r²SCAN+rVV10 run on Bi4CdSe7 (P-3m1) finished: E(VB) − E(VB−1) = 0.11 eV
r²SCAN run on CuInZrS3 (Cmcm) finished: per-atom electron population of the occupied S(3p) states = 4.7, normalized first moment of the occupied S 3p projected density of states about the VBM = -3.57 eV
r²SCAN run on LaGe5 (Immm) finished: bare conduction-electron plasma energy Ep = 6.20 eV, lowest of the three principal unscreened plasma energies = 4.66 eV, lowest volume plasmon energy Ep = 15.11 eV, plasmonic FOM (−Re ε/Im ε) at 633 nm = 0.33, solar absorptance αs (opaque) = 32 %, visible light transmission (VLT) through a 10 nm film = 14 %
r²SCAN+rVV10 run on AgAuIn2Se4 (I-42m) finished: principal component of the electric field gradient at the selenium site = -16.1 ×10²¹ V/m², Se-site field-gradient asymmetry parameter = 0.50
r²SCAN+rVV10 run on WTe3SeBr (P-1) finished: per-atom electron population of the occupied Se(4p) states = 4.3, normalized first moment of the occupied Se 4p projected density of states about the VBM = -3.11 eV, per-atom electron population of the occupied Br(4p) states = 5.5, normalized first moment of the occupied Br 4p projected density of states about the VBM = -2.42 eV
r²SCAN+rVV10 run on Au4ICl3 (Cmm2) finished: density of states effective mass of holes = 1.0 m_e, effective DOS Nv (T = 300 K) = 2.7e+19 per cm³, E(VB) − E(VB−1) = 0.27 eV
r²SCAN run on Sr(NH2)2 (I41/amd) finished: theoretical density = 2.41 g/cc; vs experiment: density = 2.45 g/cm³ (anatase type, pycnometry)
r²SCAN+rVV10 run on CH6MnN10 (P21/c) finished: hole effective mass along [100] = 2.6 m_e, effective hole mass along the ab-plane normal = 34 m_e, b-axis hole mass mh,b = 44 m_e
r²SCAN+rVV10 shifted to the HSE06 gap run on LiTlPaTe3 (P21/m) finished: zero-frequency electronic refractive index = 2.61, ε∞ = 6.84, n at 589 nm = 2.84, optical anisotropy Δn in the long-wavelength limit = 0.142, refractive-index anisotropy at 589 nm = 0.211, direct optical absorption onset E_onset at 1 μm⁻¹ = 2.25 eV
r²SCAN run on LaNi4Ir (Cmmm) finished: K0 = 160 GPa
r²SCAN run on Ca2SnO2S2 (C2/m) finished: C44 = 23.1 GPa, C55 = 45.0 GPa, C66 = 17.4 GPa, C15 = -16.1 GPa, C25 = -1.2 GPa, C35 = 0.9 GPa
r²SCAN+U run on Sr4MoO6 (C2/c) finished: B/G ratio = 2.08, vl = 5.57 km/s, shear-wave speed cs = 3.01 km/s, mean sound speed = 3.36 km/s, T_Debye = 404 K, minimal lattice thermal conductivity (k_min) = 1.1 W/m·K
r²SCAN run on Sc3Pd2Au3 (P-62m) finished: bulk resistivity times mean free path along the axis where the product is largest = 19.1 ×10⁻¹⁶ Ω m²
r²SCAN run on CaCdPb (P-62m) finished: λ at the reflectance dip = 460 nm, reflectivity at the dip = 58 %
r²SCAN run on Li3ScTi2S6 (P-1) finished: hole effective mass mh* at 12° to the [01−1] axis = 1.8 m_e, hole effective mass mh* at 11° to the [011] axis = 5.4 m_e, hole eff. mass (10° from bc-plane normal) = 12 m_e
r²SCAN+rVV10 run on Y2ScZrSb2 (Immm) finished: mean atomic volume = 25.5 Å3/atom
r²SCAN run on MgFe2Pd8 (C2/m) finished: enthalpy of formation = -0.27 eV/atom
r²SCAN run on Ca2NbPt3Ge4 (P-4m2) finished: K0 = 118 GPa
r²SCAN+rVV10 run on Ir(SO4)2 (C2/m) finished: highest spin moment in any atom-centred sphere = 0.44 Bohr magnetons
r²SCAN run on MgAuGa (P-62m) finished: magnitude of the Ga quadrupole coupling constant = 23.4 MHz, frequency of the uppermost Ga NQR line = 11.9 MHz
r²SCAN run on ScGaAl (Immm) finished: reflectance at 450 nm = 54 %, reflectance at 550 nm = 49 %, reflectance at 633 nm = 54 %, reflectance at 650 nm = 55 %
r²SCAN run on Ni2TaGa (P63/mmc) finished: volume scaling exponent of the magnetic moment = 1.39, bulk modulus = 212 GPa
r²SCAN run on V6PtAs (Pm-3) finished: volume scaling exponent of the magnetic moment = 11.9, bulk modulus = 194 GPa
r²SCAN+rVV10 run on BaTbAgS3 (C2/m) finished: effective mass of electrons = 0.45 m_e